r²SCAN predicts that AuTiHf₂N (space group P4/mmm) has an elastic constant (C11) of 353 GPa, an elastic constant (C12) of 101 GPa, an elastic constant (C13) of 99.1 GPa, an elastic constant (C33) of 371 GPa, an elastic constant (C44) of 80.2 GPa and an elastic constant (C66) of 91.8 GPa.
r2SCAN+rVV10 predicts that La₄N₂TeSe₂ (space group C2/m) has an elastic constant (C44) of 24.9 GPa, an elastic constant (C55) of 25.7 GPa, an elastic constant (C66) of 32.8 GPa, an elastic constant (C15) of -5.2 GPa, an elastic constant (C25) of -3.6 GPa and an elastic constant (C35) of 8.2 GPa.
r²SCAN predicts that PtPrF₇ (space group P2₁/c) has an elastic constant (C46) of -20.6 GPa.
r²SCAN gives Sc₄As₃Te (space group P6₃/mmc) an elastic constant (C11) of 156 GPa, an elastic constant (C12) of 47.9 GPa, an elastic constant (C13) of 54.9 GPa, an elastic constant (C33) of 142 GPa and an elastic constant (C44) of 68.7 GPa.